Simulation summary

When Ta5Rh4Ir (P4/mmm) is calculated with DFT (r2SCAN), the states at the Fermi level is 0.70 per eV per atom.
When Pd6AgGa (P4/mmm, #123) is calculated with DFT (r2SCAN), the interband ε2 (0.5 eV) is 79, the interband ε2 (0.75 eV) is 46, the interband ε2 (1 eV) is 32, the interband ε2 (1.25 eV) is 24, the interband ε2 (1.5 eV) is 21 and the interband ε2 (2 eV) is 17.